Simulation summary

We ran DFT-PBEsol on SnGe (space group P3m1) (at 3 GPa) (remark: without LO-TO splitting) and found that its highest zone-center phonon is 246 cm-1.